First-principles data

ωB97X-D3(BJ) gives the transition state of the gas-phase ligand exchange SnCl2 + GeH4 → SnHCl + GeH3Cl (singlet path) a d(Ge–Cl) of the forming bond of 2.45 Å and a Mayer bond order of the forming Ge-Cl bond of 0.51.